Simulation summary

GFN1-xTB (tight binding) run on SiGe (R-3m), Ga substituting for Si, 1 in 14 finished: calculated HOMO-LUMO gap = 0.000 eV
DFT-PBE run on GaAlNP (R3m), neutral P vacancy, 28-atom cell finished: calculated HOMO-LUMO gap = 0.000 eV
non-SCC DFTB+LJ (tight binding) run on rhombohedral graphite (C) (R-3m), N substituting for C, 2% N finished: calculated HOMO-LUMO gap = 0.000 eV
DFT-PBE run on Al6C3N2 (R-3m), neutral nitrogen vacancy, 33-atom cell finished: calculated HOMO-LUMO gap = 0.000 eV
DFT-PBEsol run on CrCuS2 (R3m), neutral sulfur interstitial, 28-atom cell finished: calculated HOMO-LUMO gap = 0.154 eV
HSE06+D3(BJ) run on ordered In0.75Ga0.25S (P3m1), mercury on the indium site (site 1 of 3), 1 in 12 finished: calculated HOMO-LUMO gap = 0.000 eV
PBE+D3(BJ) run on In3P2Sb (P3m1), neutral phosphorus antisite on the indium site (next to 4 P), 24-atom cell finished: calculated HOMO-LUMO gap = 0.000 eV
DFT-PBE run on TlAlPAs (R3m), Ti substituting for Tl (next to 1 As and 3 P), 1 in 8 finished: calculated HOMO-LUMO gap = 0.000 eV
PBE+D3 run on Te (C2), neutral lattice vacancy (site 1 of 2), under -2% of biaxial strain in the (11-20) plane, 24-atom cell (remark: doubtful) finished: calculated HOMO-LUMO gap = 0.000 eV
DFT (LDA) run on SSe2TeW2 (P3m1), phosphorus on the selenium site (site 2 of 2), 25% P finished: calculated HOMO-LUMO gap = 0.000 eV
DFT (LDA) run on Cd7S5Te2 (Cm) finished: calculated HOMO-LUMO gap = 0.000 eV
GFN1-xTB (tight binding) run on ordered Ge0.8125Si0.1875 (P3m1), arsenic on the germanium site (site 1 of 13), 2.56% As finished: calculated HOMO-LUMO gap = 0.000 eV
BLYP run on InBN2 (P-4m2), Pb substituting for In, 1 in 8 finished: calculated HOMO-LUMO gap = 0.000 eV
DFT-HSE06 run on CdHgSTe (R3m), Bi substituting for Te, 1 in 7 finished: calculated HOMO-LUMO gap = 0.000 eV, largest atomic spin magnetic moment = 0.212 Bohr magnetons
PBE+D3 run on ordered AlP0.75As0.25 (R3m), tellurium on the phosphorus site (site 4 of 6), 16.7% Te finished: calculated HOMO-LUMO gap = 0.000 eV
DFT-PBEsol run on AlAs3In2 (Cm), mercury on the aluminum site, 1 in 5 finished: calculated HOMO-LUMO gap = 0.000 eV
revTPSS run on Se2Sn3Te (P-3m1), bromine on the tellurium site, 1 in 4 finished: calculated HOMO-LUMO gap = 0.000 eV
mBJ run on TiSi2-type Al2Ru, neutral ruthenium vacancy, 24-atom cell finished: calculated HOMO-LUMO gap = 0.000 eV
DFT-PBEsol run on Al2NP (R3m), silicon on the aluminum site (4-fold site), 25% Si finished: calculated HOMO-LUMO gap = 0.000 eV
DFT-PBE run on ordered In0.75Ga0.25N (P3m1), oxygen on the nitrogen site (site 2 of 4), 1 in 16 finished: calculated HOMO-LUMO gap = 0.000 eV
DFT-PBE run on Hf2P2S (P-3m1) finished: calculated HOMO-LUMO gap = 0.148 eV
PBE+D3 run on Ga4TeSe3 (P3m1), Bi substituting for Te, 1 in 4 (remark: doubtful: the moment doesn't fit the electron count, so bands are partly filled on this k-mesh) finished: calculated HOMO-LUMO gap = 0.000 eV
PBE+D3(BJ) run on Ge3SiO8 (Cmmm), Bi substituting for Ge (site 1 of 2), 1 in 6 finished: calculated HOMO-LUMO gap = 0.000 eV
DFT-PBEsol run on In4Ga2P3Sb3 (P3m1) finished: calculated HOMO-LUMO gap = 0.000 eV
PW91 run on As2Ga6PSb3 (Pm), neutral gallium vacancy (site 5 of 6), 24-atom cell finished: calculated HOMO-LUMO gap = 0.000 eV
DFT-r2SCAN run on Ga2NAs (P3m1) finished: calculated HOMO-LUMO gap = 0.000 eV
DFT (LDA) run on SbTe (P-3m1), phosphorus on the tellurium site (site 3 of 3), 1 in 18 (remark: doubtful) finished: calculated HOMO-LUMO gap = 0.000 eV
optB86b-vdW run on hexagonal Si2W finished: calculated HOMO-LUMO gap = 0.030 eV
DFT-r2SCAN run on Al2BiIn2P3 (Pm), germanium on the bismuth site, 1 in 4 finished: calculated HOMO-LUMO gap = 0.000 eV
WC run on Mg3Se2Te (P-3m1), neutral copper interstitial, 54-atom cell finished: calculated HOMO-LUMO gap = 0.000 eV
PBE0@PBE run on β-N4Si3, sulfur on the nitrogen site (site 2 of 2), 1 in 16 finished: calculated HOMO-LUMO gap = 2.381 eV, total magnetic moment per cell = 1 Bohr magnetons, largest atomic spin magnetic moment = 0.131 Bohr magnetons
DFT-PBEsol run on Ga3AsSb2 (I-4m2), Si substituting for As, 1 in 5 finished: calculated HOMO-LUMO gap = 0.000 eV